First-principles data

crystal  space group  theory  result
WMnPd6  P4/mmm  r2SCAN meta-GGA  principal EFG component V_zz at the W site 4.10 ×10²¹ V/m²; η of the EFG at W 0.00; principal EFG component V_zz at the Mn site 1.10 ×10²¹ V/m²; η of the EFG at Mn 0.00; Mn quadrupolar coupling constant C_Q (absolute value) 8.77 MHz; max. NQR freq. (Mn) 2.63 MHz
Sr2Tc2Ge2N  C2/m  r2SCAN meta-GGA  principal EFG component V_zz at the N site -3.24 ×10²¹ V/m²; η of the EFG at N 0.76; N quadrupolar coupling constant C_Q (absolute value) 1.60 MHz; max. NQR freq. (N) 1.50 MHz
CsBaBiI6  P312  r²SCAN+rVV10  principal EFG component V_zz at the I site 35.3 ×10²¹ V/m²; η of the EFG at I 0.26; I quadrupolar coupling constant C_Q (absolute value) 588 MHz; max. NQR freq. (I) 174 MHz
Ce2SnH2  I4/mmm  r2SCAN meta-GGA  principal EFG component V_zz at the Sn site 6.74 ×10²¹ V/m²; η of the EFG at Sn 0.00; principal EFG component V_zz at the H site -0.15 ×10²¹ V/m²; η of the EFG at H 0.00; H quadrupolar coupling constant C_Q (absolute value) 0.010 MHz; max. NQR freq. (H) 0.008 MHz
ZrWMo14  Cmmm  r2SCAN meta-GGA  principal EFG component V_zz at the W site -5.25 ×10²¹ V/m²; η of the EFG at W 0.02
Zr4NiZn  I422  r2SCAN meta-GGA  principal EFG component V_zz at the Zr site -8.40 ×10²¹ V/m²; η of the EFG at Zr 0.04; Zr quadrupolar coupling constant C_Q (absolute value) 35.7 MHz; max. NQR freq. (Zr) 10.7 MHz; principal EFG component V_zz at the Ni site 0.33 ×10²¹ V/m²; η of the EFG at Ni 0.00
BiIn3Br6  P21/c  r²SCAN+rVV10  principal EFG component V_zz at the Bi site -7.45 ×10²¹ V/m²; η of the EFG at Bi 0.10; Bi quadrupolar coupling constant C_Q (absolute value) 76.0 MHz; max. NQR freq. (Bi) 12.7 MHz
MnPd2O6  Pnnm  r2SCAN meta-GGA  principal EFG component V_zz at the Mn site 2.59 ×10²¹ V/m²; η of the EFG at Mn 0.31; Mn quadrupolar coupling constant C_Q (absolute value) 20.7 MHz; max. NQR freq. (Mn) 6.08 MHz
K4AgNp3O12  Im-3m  r²SCAN+U  principal EFG component V_zz at the K site 0.18 ×10²¹ V/m²; η of the EFG at K 0.00; K quadrupolar coupling constant C_Q (absolute value) 0.267 MHz; max. NQR freq. (K) 0.133 MHz; principal EFG component V_zz at the Ag site 0.00 ×10²¹ V/m²
VNi12Sn3  P4/mmm  r2SCAN meta-GGA  principal EFG component V_zz at the V site 1.33 ×10²¹ V/m²; η of the EFG at V 0.00; V quadrupolar coupling constant C_Q (absolute value) 1.67 MHz; max. NQR freq. (V) 0.359 MHz
Sc2ZrNiAg2Al3  Amm2  r2SCAN meta-GGA  principal EFG component V_zz at the Sc site -1.31 ×10²¹ V/m²; η of the EFG at Sc 0.19; Sc quadrupolar coupling constant C_Q (absolute value) 6.95 MHz; max. NQR freq. (Sc) 1.48 MHz; principal EFG component V_zz at the Zr site -1.29 ×10²¹ V/m²; η of the EFG at Zr 0.16
Pd2Cu6Ge  C2/m  r2SCAN meta-GGA  principal EFG component V_zz at the Pd site -2.47 ×10²¹ V/m²; η of the EFG at Pd 0.22; Pd quadrupolar coupling constant C_Q (absolute value) 39.5 MHz; max. NQR freq. (Pd) 11.7 MHz; principal EFG component V_zz at the Ge site -10.6 ×10²¹ V/m²; η of the EFG at Ge 0.53
ordered Rb0.5K1.5SeO3  P-3  r2SCAN meta-GGA  principal EFG component V_zz at the O site 13.6 ×10²¹ V/m²; η of the EFG at O 0.06; O quadrupolar coupling constant C_Q (absolute value) 8.40 MHz; max. NQR freq. (O) 2.52 MHz
Nd3CBr5  P-1  r²SCAN+rVV10  principal EFG component V_zz at the C site -2.44 ×10²¹ V/m²; η of the EFG at C 0.01
La3As2S  Immm  r²SCAN+rVV10  principal EFG component V_zz at the As site -0.57 ×10²¹ V/m²; η of the EFG at As 0.66; As quadrupolar coupling constant C_Q (absolute value) 4.27 MHz; max. NQR freq. (As) 2.28 MHz; principal EFG component V_zz at the S site 0.42 ×10²¹ V/m²; η of the EFG at S 0.97
CaPdZnGa2  I-4m2  r2SCAN meta-GGA  principal EFG component V_zz at the Ca site 0.05 ×10²¹ V/m²; η of the EFG at Ca 0.00; Ca quadrupolar coupling constant C_Q (absolute value) 0.049 MHz; max. NQR freq. (Ca) 0.011 MHz; principal EFG component V_zz at the Zn site 0.29 ×10²¹ V/m²; η of the EFG at Zn 0.00
Mg8Cu2In  C2/m  r2SCAN meta-GGA  principal EFG component V_zz at the Cu site 1.09 ×10²¹ V/m²; η of the EFG at Cu 0.69; Cu quadrupolar coupling constant C_Q (absolute value) 5.79 MHz; max. NQR freq. (Cu) 3.12 MHz; principal EFG component V_zz at the In site -3.00 ×10²¹ V/m²; η of the EFG at In 0.86
La5CoZn2  Pbam  r2SCAN meta-GGA  principal EFG component V_zz at the Co site 16.0 ×10²¹ V/m²; η of the EFG at Co 0.14; Co quadrupolar coupling constant C_Q (absolute value) 163 MHz; max. NQR freq. (Co) 34.8 MHz; principal EFG component V_zz at the Zn site 3.76 ×10²¹ V/m²; η of the EFG at Zn 0.09
PdZnAl3  Cmce  r2SCAN meta-GGA  principal EFG component V_zz at the Pd site -1.93 ×10²¹ V/m²; η of the EFG at Pd 0.87; Pd quadrupolar coupling constant C_Q (absolute value) 30.8 MHz; max. NQR freq. (Pd) 8.31 MHz; principal EFG component V_zz at the Zn site 2.90 ×10²¹ V/m²; η of the EFG at Zn 0.52
Au2GeBr6  C2/c  r²SCAN+rVV10  principal EFG component V_zz at the Ge site -0.34 ×10²¹ V/m²; η of the EFG at Ge 0.81; Ge quadrupolar coupling constant C_Q (absolute value) 1.62 MHz; max. NQR freq. (Ge) 0.255 MHz
MgFeGe  P4/nmm  r2SCAN meta-GGA  principal EFG component V_zz at the Ge site -3.50 ×10²¹ V/m²; η of the EFG at Ge 0.00; Ge quadrupolar coupling constant C_Q (absolute value) 16.6 MHz; max. NQR freq. (Ge) 2.77 MHz
FeCrN2  I-42d  r2SCAN meta-GGA  principal EFG component V_zz at the Fe site 1.08 ×10²¹ V/m²; η of the EFG at Fe 0.00; principal EFG component V_zz at the Cr site -1.10 ×10²¹ V/m²; η of the EFG at Cr 0.00; Cr quadrupolar coupling constant C_Q (absolute value) 4.00 MHz; max. NQR freq. (Cr) 2.00 MHz
Cs2CeZnO4  I-4  r2SCAN meta-GGA  principal EFG component V_zz at the Ce site 12.5 ×10²¹ V/m²; η of the EFG at Ce 0.00; principal EFG component V_zz at the Zn site 2.73 ×10²¹ V/m²; η of the EFG at Zn 0.00; Zn quadrupolar coupling constant C_Q (absolute value) 8.05 MHz; max. NQR freq. (Zn) 2.42 MHz
YbMgNi4  F-43m  r2SCAN meta-GGA  principal EFG component V_zz at the Yb site 0.00 ×10²¹ V/m²; principal EFG component V_zz at the Mg site 0.00 ×10²¹ V/m²; principal EFG component V_zz at the Ni site -1.78 ×10²¹ V/m²; η of the EFG at Ni 0.00; Ni quadrupolar coupling constant C_Q (absolute value) 6.95 MHz; max. NQR freq. (Ni) 3.48 MHz